Calculated properties

We ran DFT (r2SCAN) on SrRu2Zn2B [P4/mmm] and found that its density is 7.15 g/cm³, its energy above competing phases is 30 meV/atom, its cohesive energy is 4.17 eV/atom and its states at Fermi level is 0.63 per eV per atom.

When TaZn₂N₃ [Cmc2₁, no. 36] is calculated with the Bethe-Salpeter equation (on r2SCAN's bands), the binding energy of the lowest singlet exciton by the Bethe-Salpeter equation is 0.217 eV, the height of the lowest singlet exciton above the lowest triplet is 10.2 meV, the best-polarised oscillator strength of the first bright exciton is 0.5 per nm³, the total oscillator strength of the first bright exciton is 0.18 per nm³, the separation of the lowest singlet from the first that isn't dark is 0.000 meV and the separation of the first bright exciton from the lowest singlet is 0.000 meV.

We ran DFT (r2SCAN) on the (13-3) surface of Ni2GaS3 [Cc] and found that its surface energy is 0.60 J/m2.

We ran hybrid DFT (HSE06) on Sr₃P₂O₂S₆ [C2/m, no. 12] and found that its net magnetic moment is 0.00 μB/atom.

When WC-type ZrSe is calculated with DFT (PBEsol), the shear modulus is 79 GPa and the Young's modulus is 198 GPa.

We ran DFT (PBEsol) on W₂C [Pbcn, no. 60] and found that its net magnetic moment is 0.00 μB/atom.

We ran hybrid DFT (HSE06) on AgZn2GaS4 [I-42m] and found that its lattice thermal conductivity in its best direction at 300 K by the Boltzmann equation in HSE06 is 5.88 W/(m K).

When Te₂Se [P6₃mc, no. 186] is calculated with hybrid DFT (HSE06), the calculated least direct gap is 0.85 eV.

We ran DFT (r2SCAN) on NbAlO₄ [P2/c, no. 13] and found that its shear modulus is 95 GPa and its Young's modulus is 248 GPa.

We ran r2SCAN, for one domain at 0 K on Al₃CoO₆ [R3, no. 146] and found that its size of the longitudinal piezoelectric coefficient d along c is 0.4 pC/N.

We ran DFT (r2SCAN) on MgCa₃Te₄ [R3̄m, no. 166] and found that its density is 4.40 g/cm³, its energy above competing phases is 31 meV/atom and its cohesive energy is 3.81 eV/atom.

We ran Boltzmann equation in PET-MAD, on a structure that the potential relaxed and DFT didn't, with Sc's mass set to 114.8 on ScInTe3 [R3m] (temperature: 300, mass of: Sc, mass: 114.8) and found that its mean lattice thermal conductivity at 300 K by the Boltzmann equation in a learned potential, with one element's mass changed is 3.45 W/(m K), its lattice thermal conductivity in its best direction at 300 K by the Boltzmann equation in a learned potential, with one element's mass changed is 4.64 W/(m K), its lattice thermal conductivity in its worst direction at 300 K by the Boltzmann equation in a learned potential, with one element's mass changed is 1.08 W/(m K), its ratio of the best direction's lattice thermal conductivity to the worst's at 300 K by the Boltzmann equation in a learned potential, with one element's mass changed is 4.30, its mean lattice thermal conductivity with one isotope of each element at 300 K by the Boltzmann equation in a learned potential, with one element's mass changed is 3.48 W/(m K) and its mean width of the phonons, as a share of their frequency, at 300 K by the Boltzmann equation in a learned potential, with one element's mass changed is 1.39 %.

We ran r2SCAN, with independent particles on In₄Au₂Pr [Pnma, no. 62] and found that its film's extinction coefficient k at 193 nm is 1.76 and its film's refractive index n at 193 nm is 0.92.

We ran HSE06+D3 on Ga₂InSb₃ [Cc, no. 9] and found that its net magnetic moment is 0.00 μB/atom.

When Sc₂PbTe₄ [Pnma, no. 62] is calculated with r2SCAN+rVV10, the calculated band gap is 0.83 eV.

We ran DFT (r2SCAN) on InMgAgSe₃ [Cm, no. 8] and found that its calculated Kane energy of the transition across the least direct gap is 1.36 eV.